crystal  symmetry  system  functional  remark  E − E(P-3m1) [meV atom⁻¹]
Sr3As2  Fdd2  -  DFT-HSE06  doubtful: it includes the strain energy of another functional's geometry  67.26
zincblende magnesium telluride  -  -  DFT (LDA)  doubtful: it includes the strain energy of another functional's geometry  -87.26
Nb2CSe2  R-3m  started as R-3m  DFT (LDA)  doubtful: it includes the strain energy of another functional's geometry  4.42
Sn3Se2Te  P-3m1  input structure in space group P3m1  DFT (LDA)  doubtful: it includes the strain energy of another functional's geometry  -0.07
intermetallic Ag3In2  Fddd  -  DFT-PBEsol  doubtful  36.17
molybdenum cobalt gallium carbide (MoCoGaC)  P-6m2  -  DFT-r2SCAN  -  17.09
Sc2CI2  R-3m  input structure in space group R-3m  RPA@r2SCAN  -  -6.30
Zn2InSb2  I4/mmm  -  MACE-MPA-0 (machine-learned potential)  -  51.90
intermetallic HfPdNiAl  P63mc  -  LDA (VWN)  doubtful: it includes the strain energy of another functional's geometry  13.26
NiO2 (nickel dioxide)  I41/amd  -  DFT-r2SCAN  doubtful: it includes the strain energy of another functional's geometry  238.0
titanium copper boride (TiCuB)  R3m  -  RPA@r2SCAN  -  0.65
Au3In2  Fddd  -  rSCAN  doubtful: it includes the strain energy of another functional's geometry  72.32
intermetallic PdAuAl2  C2/m  -  r2SCAN+rVV10  doubtful: it includes the strain energy of another functional's geometry  -110.9
PtAuPb2  R-3m  -  RPA@r2SCAN  -  116.7
MgIr2Sn2  P4/nmm  -  SevenNet-l3i5 (machine-learned potential)  -  197.5